Simulation summary

We ran r2SCAN+rVV10 on RbGdAgTe3 in Cmcm and found that its plasma energy is 2.03 eV, its vF,rms is 2.85 ×10⁵ m/s, its electrical resistivity times electron MFP is 39.2 ×10⁻¹⁶ Ω m², its lowest plasma frequency ωp is 0.78 eV, its largest intraband plasma frequency is 2.46 eV and its ρ × λ (best axis) is 27.5 ×10⁻¹⁶ Ω m². When ZrTi3Co2 in Cmcm is calculated with r2SCAN, the plasma energy is 2.20 eV, the vF,rms is 1.89 ×10⁵ m/s, the electrical resistivity times electron MFP is 20.8 ×10⁻¹⁶ Ω m², the lowest plasma frequency ωp is 2.13 eV, the largest intraband plasma frequency is 2.24 eV and the ρ × λ (best axis) is 19.6 ×10⁻¹⁶ Ω m². When tetragonal scandium zirconium oxide Sc3ZrO in P4/mmm is calculated with r2SCAN, the plasma energy is 2.34 eV, the vF,rms is 1.95 ×10⁵ m/s, the electrical resistivity times electron MFP is 18.9 ×10⁻¹⁶ Ω m², the lowest plasma frequency ωp is 2.22 eV, the largest intraband plasma frequency is 2.56 eV and the ρ × λ (best axis) is 16.7 ×10⁻¹⁶ Ω m². When tetragonal CuLaON in P4/nmm is calculated with r2SCAN, the plasma energy is 1.75 eV, the vF,rms is 3.74 ×10⁵ m/s, the electrical resistivity times electron MFP is 62.2 ×10⁻¹⁶ Ω m², the lowest plasma frequency ωp is 0.23 eV, the largest intraband plasma frequency is 2.13 eV and the ρ × λ (best axis) is 41.7 ×10⁻¹⁶ Ω m².